Computed values

Within LDA, wurtzite Al0.83Sc0.17N with In on 2.08% of the cation sites (stress-free, one quasi-random Al39Sc8InN48 cell, uniform polarization reversal through the layered hexagonal structure) (remark: the same calculation in r2SCAN+rVV10 missed its lab check; real films switch at far lower fields) is found to have an intrinsic coercive field from the maximum slope of the switching path, forward of 18.1 MV/cm and an intrinsic coercive field from the maximum slope of the switching path, backward of 18.3 MV/cm.
wurtzite Al0.75Sc0.25N with Mg on 2.08% of the cation sites and O on 2.08% of the anion sites (stress-free, one quasi-random Al35Sc12MgN47O cell, uniform polarization reversal through the layered hexagonal structure) was studied in r²SCAN (remark: the same calculation in r2SCAN+rVV10 missed its lab check; real films switch at far lower fields), where its intrinsic coercive field from the maximum slope of the switching path, forward equals 18.0 MV/cm and its intrinsic coercive field from the maximum slope of the switching path, backward equals 17.7 MV/cm.
Within r²SCAN+rVV10, polar orthorhombic (Pca21) HfO2 with Mn on 3.12% of the cation sites and compensating vacancies on 1.56% of the O sites (stress-free, one quasi-random Hf31MnO63 cell, uniform polarization reversal with oxygen crossing the cation planes, through Pbcm) (remark: this method missed its lab check; real films switch at far lower fields) is found to have an intrinsic coercive field from the maximum slope of the switching path, forward of 17.5 MV/cm and an intrinsic coercive field from the maximum slope of the switching path, backward of 17.5 MV/cm.
polar Pca2₁ ZrO2 containing Sr on 3.12% of cation sites together with compensating O-site vacancies on 1.56% of O sites (Zr31SrO63 SQS (one configuration), (111) film strained biaxially by +2%, collective polarization reversal, anions crossing the cation planes, Pbcm-mediated) was studied in r²SCAN (remark: the same calculation in r2SCAN+rVV10 missed its lab check; real films switch at far lower fields), where its intrinsic coercive field from the maximum slope of the switching path, forward equals 16.1 MV/cm and its intrinsic coercive field from the maximum slope of the switching path, backward equals 14.8 MV/cm.
polar o-ZrO2 with 6.25% of the cations replaced by Ti (zero stress, single Zr30Ti2O64 SQS, homogeneous polarization switching via the tetragonal phase) was studied in LDA (remark: the same calculation in r2SCAN+rVV10 missed its lab check; real films switch at far lower fields), where its intrinsic coercive field from the maximum slope of the switching path, forward equals 9.8 MV/cm and its intrinsic coercive field from the maximum slope of the switching path, backward equals 10.6 MV/cm.
polar orthorhombic (Pca21) HfO2 with Dy on 6.25% of the cation sites and compensating vacancies on 1.56% of the O sites (stress-free, one quasi-random Hf30Dy2O63 cell, uniform polarization reversal with oxygen crossing the cation planes, through Pbcm) was studied in GGA-PBEsol (remark: the same calculation in r2SCAN+rVV10 missed its lab check; real films switch at far lower fields), where its intrinsic coercive field from the maximum slope of the switching path, forward equals 19.0 MV/cm and its intrinsic coercive field from the maximum slope of the switching path, backward equals 18.4 MV/cm.
Within LDA, wurtzite Al0.83Sc0.17N doped with 16.7% Gd on the cation sites (zero external stress, single Al32Sc8Gd8N48 SQS cell, concerted ferroelectric switching via layered hexagonal geometry) (remark: the same calculation in r2SCAN+rVV10 missed its lab check; real films switch at far lower fields) is found to have an intrinsic coercive field from the maximum slope of the switching path, forward of 16.1 MV/cm and an intrinsic coercive field from the maximum slope of the switching path, backward of 18.8 MV/cm.
Ge-doped polar orthorhombic (Pca2_1) ZrO2 with Ge on 6.25% of cation sites, the dopants filling adjacent cation planes normal to the polar phase's c axis in turn (zero stress, Zr30Ge2O64 supercell, homogeneous polarization switching via the tetragonal phase) was studied in GGA-PBEsol (remark: the same calculation in r2SCAN+rVV10 missed its lab check; real films switch at far lower fields), where its intrinsic coercive field from the maximum slope of the switching path, forward equals 7.9 MV/cm and its intrinsic coercive field from the maximum slope of the switching path, backward equals 7.9 MV/cm.
Sc/Nb co-substituted Pca2₁ HfO2 (Sc on 6.25% of cation sites, Nb on 6.25% of cation sites) (zero stress, single Hf28Sc2Nb2O64 SQS, homogeneous polarization switching via the tetragonal phase) was studied in LDA (remark: the same calculation in r2SCAN+rVV10 missed its lab check; real films switch at far lower fields), where its intrinsic coercive field from the maximum slope of the switching path, forward equals 19.0 MV/cm and its intrinsic coercive field from the maximum slope of the switching path, backward equals 19.2 MV/cm.
wurtzite GaN doped with 50% Sc on the cation sites ((0001) layer under equibiaxial strain of +1%, one Ga24Sc24N48 special quasi-random cell, domain-wall-free polarity inversion through the h-BN-like layered structure) was studied in r²SCAN (remark: the same calculation in r2SCAN+rVV10 missed its lab check; real films switch at far lower fields), where its intrinsic coercive field from the maximum slope of the switching path, forward equals 13.7 MV/cm and its intrinsic coercive field from the maximum slope of the switching path, backward equals 13.4 MV/cm.
Lu/Nb co-substituted Pca2₁ ZrO2 (Lu on 6.25% of cation sites, Nb on 6.25% of cation sites) (zero stress, single Zr28Lu2Nb2O64 SQS, homogeneous polarization switching via the tetragonal phase) was studied in r²SCAN+rVV10 (remark: this method missed its lab check; real films switch at far lower fields), where its intrinsic coercive field from the maximum slope of the switching path, forward equals 9.7 MV/cm and its intrinsic coercive field from the maximum slope of the switching path, backward equals 9.7 MV/cm.
Sc/Nb co-substituted Pca2₁ ZrO2 (Sc on 3.12% of cation sites, Nb on 3.12% of cation sites) (zero external stress, single Zr30ScNbO64 SQS cell, concerted ferroelectric switching by O migration across the cation layers via Pbcm) was studied in GGA-PBEsol (remark: the same calculation in r2SCAN+rVV10 missed its lab check; real films switch at far lower fields), where its intrinsic coercive field from the maximum slope of the switching path, forward equals 14.3 MV/cm and its intrinsic coercive field from the maximum slope of the switching path, backward equals 14.3 MV/cm.
Within r²SCAN+rVV10, polar Pca2₁ Hf0.5Zr0.5O2 containing Sc on 6.25% of cation sites together with compensating O-site vacancies on 1.56% of O sites ((111)-oriented film at +3% epitaxial strain, biaxial, one Hf15Zr15Sc2O63 special quasirandom structure, uniform switching through the t-phase) (remark: this method missed its lab check; real films switch at far lower fields) is found to have an intrinsic coercive field from the maximum slope of the switching path, forward of 4.4 MV/cm and an intrinsic coercive field from the maximum slope of the switching path, backward of 4.6 MV/cm.
Pca2₁ ZrO2 with 6.25% Ga on cation sites and 3.12% F on anion sites (σ = 0, one Zr30Ga2O62F2 SQS supercell, coherent polarization reversal with polar/spacer layer exchange) was studied in r²SCAN (remark: the same calculation in r2SCAN+rVV10 missed its lab check; real films switch at far lower fields), where its intrinsic coercive field from the maximum slope of the switching path, forward equals 8.5 MV/cm and its intrinsic coercive field from the maximum slope of the switching path, backward equals 3.0 MV/cm.
polar o-Hf0.5Zr0.5O2 with 3.12% of the cations replaced by Si (zero external stress, single Zr16Hf15SiO64 SQS cell, concerted ferroelectric switching by O migration across the cation layers via Pbcm) was studied in r²SCAN+rVV10 (remark: this method missed its lab check; real films switch at far lower fields), where its intrinsic coercive field from the maximum slope of the switching path, forward equals 23.7 MV/cm and its intrinsic coercive field from the maximum slope of the switching path, backward equals 19.0 MV/cm.
Within r²SCAN+rVV10, wurtzite GaN doped with 8.33% B on the cation sites ((0001) layer under equibiaxial strain of +3%, one Ga44B4N48 special quasi-random cell, domain-wall-free polarity inversion through the h-BN-like layered structure) (remark: this method missed its lab check; real films switch at far lower fields) is found to have an intrinsic coercive field from the maximum slope of the switching path, forward of 35.0 MV/cm and an intrinsic coercive field from the maximum slope of the switching path, backward of 34.9 MV/cm.
In-doped wurtzite AlN with In on 16.7% of cation sites, confined to alternate (0001) planes (stress-free Al40In8N48 supercell, coherent polarization reversal via the layered hexagonal structure) was studied in LDA (remark: the same calculation in r2SCAN+rVV10 missed its lab check; real films switch at far lower fields), where its intrinsic coercive field from the maximum slope of the switching path, forward equals 35.0 MV/cm and its intrinsic coercive field from the maximum slope of the switching path, backward equals 35.0 MV/cm.
Within r²SCAN, Pca21-phase HfO2 doped with 6.25% Y and 3.12% Si (cation-site basis) and containing 1.56% compensating O vacancies (O-site basis) (zero stress, single Hf29Y2SiO63 SQS, homogeneous polarization switching via the tetragonal phase) (remark: the same calculation in r2SCAN+rVV10 missed its lab check; real films switch at far lower fields) is found to have an intrinsic coercive field from the maximum slope of the switching path, forward of 11.4 MV/cm and an intrinsic coercive field from the maximum slope of the switching path, backward of 8.1 MV/cm.
polar orthorhombic (Pca21) Hf0.5Zr0.5O2 with La on 12.5% of the cation sites and Nb on 12.5% of the cation sites (stress-free, one quasi-random Hf12Zr12La4Nb4O64 cell, uniform polarization reversal with oxygen crossing the cation planes, through Pbcm) was studied in LDA (remark: the same calculation in r2SCAN+rVV10 missed its lab check; real films switch at far lower fields), where its intrinsic coercive field from the maximum slope of the switching path, forward equals 14.0 MV/cm and its intrinsic coercive field from the maximum slope of the switching path, backward equals 14.1 MV/cm.
polar orthorhombic (Pca21) ZrO2 with Ca on 3.12% of the cation sites and compensating vacancies on 1.56% of the O sites ((111) film at +1% biaxial strain, one quasi-random Zr31CaO63 cell, uniform polarization reversal with the polar and spacer layers swapping roles) was studied in r²SCAN (remark: the same calculation in r2SCAN+rVV10 missed its lab check; real films switch at far lower fields), where its intrinsic coercive field from the maximum slope of the switching path, forward equals 7.1 MV/cm and its intrinsic coercive field from the maximum slope of the switching path, backward equals 6.5 MV/cm.
Within r²SCAN+rVV10, polar Pca2₁ Hf0.5Zr0.5O2 containing Y on 6.25% of cation sites together with compensating O-site vacancies on 1.56% of O sites (Hf15Zr15Y2O63 SQS (one configuration), (001) film strained biaxially by +3%, collective polarization reversal, anions crossing the cation planes, Pbcm-mediated) (remark: this method missed its lab check; real films switch at far lower fields) is found to have an intrinsic coercive field from the maximum slope of the switching path, forward of 16.3 MV/cm and an intrinsic coercive field from the maximum slope of the switching path, backward of 15.2 MV/cm.
Within r²SCAN, polar Pca2₁ Hf0.5Zr0.5O2 containing Al on 6.25% of cation sites together with compensating O-site vacancies on 1.56% of O sites (Hf15Zr15Al2O63 SQS (one configuration), (001) film strained biaxially by 0%, collective polarization reversal, anions crossing the cation planes, Pbcm-mediated) (remark: the same calculation in r2SCAN+rVV10 missed its lab check; real films switch at far lower fields) is found to have an intrinsic coercive field from the maximum slope of the switching path, forward of 18.6 MV/cm and an intrinsic coercive field from the maximum slope of the switching path, backward of 15.4 MV/cm.
Within r²SCAN, wurtzite AlN with Mg on 16.7% of the cation sites and Zr on 16.7% of the cation sites (stress-free, one quasi-random Al32Mg8Zr8N48 cell, uniform polarization reversal through the layered hexagonal structure) (remark: the same calculation in r2SCAN+rVV10 missed its lab check; real films switch at far lower fields) is found to have an intrinsic coercive field from the maximum slope of the switching path, forward of 16.6 MV/cm and an intrinsic coercive field from the maximum slope of the switching path, backward of 16.1 MV/cm.
Within LDA, Gd/Nb co-substituted Pca2₁ HfO2 (Gd on 12.5% of cation sites, Nb on 12.5% of cation sites) (σ = 0, one Hf24Gd4Nb4O64 SQS supercell, coherent polarization reversal with polar/spacer layer exchange) (remark: the same calculation in r2SCAN+rVV10 missed its lab check; real films switch at far lower fields) is found to have an intrinsic coercive field from the maximum slope of the switching path, forward of 10.3 MV/cm and an intrinsic coercive field from the maximum slope of the switching path, backward of 14.3 MV/cm.
wurtzite AlN with 4.17% Mg and 4.17% Sn on the cation sublattice (zero external stress, single Al44Mg2Sn2N48 SQS cell, concerted ferroelectric switching via layered hexagonal geometry) was studied in r²SCAN+rVV10 (remark: this method missed its lab check; real films switch at far lower fields), where its intrinsic coercive field from the maximum slope of the switching path, forward equals 30.2 MV/cm and its intrinsic coercive field from the maximum slope of the switching path, backward equals 30.2 MV/cm.
Within r²SCAN+rVV10, polar orthorhombic (Pca21) HfO2 with Sn on 25% of the cation sites (stress-free, one quasi-random Hf24Sn8O64 cell, uniform polarization reversal with the polar and spacer layers swapping roles) (remark: this method missed its lab check; the path passes a structure below both polar states; real films switch at far lower fields) is found to have an intrinsic coercive field from the maximum slope of the switching path, forward of 12.8 MV/cm and an intrinsic coercive field from the maximum slope of the switching path, backward of 14.8 MV/cm.
Within LDA, wurtzite AlN doped with 6.25% B on the cation sites (zero external stress, single Al45B3N48 SQS cell, concerted ferroelectric switching via layered hexagonal geometry) (remark: the same calculation in r2SCAN+rVV10 missed its lab check; real films switch at far lower fields) is found to have an intrinsic coercive field from the maximum slope of the switching path, forward of 30.8 MV/cm and an intrinsic coercive field from the maximum slope of the switching path, backward of 30.8 MV/cm.
Within r²SCAN+rVV10, polar Pca2₁ HfO2 containing Ca on 3.12% of cation sites together with compensating O-site vacancies on 1.56% of O sites (Hf31CaO63 SQS (one configuration), (001) film strained biaxially by +1%, collective polarization reversal, anions crossing the cation planes, Pbcm-mediated) (remark: this method missed its lab check; real films switch at far lower fields) is found to have an intrinsic coercive field from the maximum slope of the switching path, forward of 18.1 MV/cm and an intrinsic coercive field from the maximum slope of the switching path, backward of 18.0 MV/cm.
polar orthorhombic (Pca21) HfO2 with Ti on 6.25% of the cation sites ((001) film at -3% biaxial strain, one quasi-random Hf30Ti2O64 cell, uniform polarization reversal with oxygen crossing the cation planes, through Pbcm) was studied in LDA (remark: the same calculation in r2SCAN+rVV10 missed its lab check; real films switch at far lower fields), where its intrinsic coercive field from the maximum slope of the switching path, forward equals 20.3 MV/cm and its intrinsic coercive field from the maximum slope of the switching path, backward equals 20.1 MV/cm.
Within LDA, wurtzite AlN doped with 27.1% Sc on the cation sites ((0001) layer under equibiaxial strain of -1%, one Al35Sc13N48 special quasi-random cell, domain-wall-free polarity inversion through the h-BN-like layered structure) (remark: the same calculation in r2SCAN+rVV10 missed its lab check; real films switch at far lower fields) is found to have an intrinsic coercive field from the maximum slope of the switching path, forward of 28.1 MV/cm and an intrinsic coercive field from the maximum slope of the switching path, backward of 27.8 MV/cm.
Pca2₁ ZrO2 with 6.25% Al on cation sites and 3.12% F on anion sites (σ = 0, one Zr30Al2O62F2 SQS supercell, coherent polarization reversal with polar/spacer layer exchange) was studied in r²SCAN (remark: the same calculation in r2SCAN+rVV10 missed its lab check; real films switch at far lower fields), where its intrinsic coercive field from the maximum slope of the switching path, forward equals 7.2 MV/cm and its intrinsic coercive field from the maximum slope of the switching path, backward equals 3.6 MV/cm.
wurtzite Ga0.75Sc0.25N doped with 2.08% B on the cation sites (zero external stress, single Ga35Sc12BN48 SQS cell, concerted ferroelectric switching via layered hexagonal geometry) was studied in GGA-PBEsol (remark: the same calculation in r2SCAN+rVV10 missed its lab check; real films switch at far lower fields), where its intrinsic coercive field from the maximum slope of the switching path, forward equals 23.2 MV/cm and its intrinsic coercive field from the maximum slope of the switching path, backward equals 23.1 MV/cm.